Simulation summary

ScAl4As3Se3 in Pmm2 was studied in GGA-PBEsol (remark: doubtful), where its static ε_r equals 10.9.
Within r²SCAN+SOC, neutral H_i in hexagonal Mg14ZnGa in P-6m2, No. 187 (pure-element reservoirs, 48-atom supercell) (remark: doubtful: it includes the strain energy of another functional's geometry) is found to have a formation energy of 0.23 eV.
P substituting for N (next to 1 Cr) in LaZr2CrN4 in P21/m (1 in 16) was studied in r²SCAN, where its density of states N(E) averaged over approximately E_F ± 0.4 eV equals 0.415 states/eV per atom, its spin polarisation near the Fermi level equals -1.88 %, its M_tot per cell equals 8.006 μB and its maximum site-projected spin moment equals 1.909 μB.
A neutral Xe interstitial in MgIn2SnO6 in R3 (40-atom cell, from the pure elements) was studied in WC (remark: doubtful: it includes the strain energy of another functional's geometry), where its formation energy equals 9.21 eV.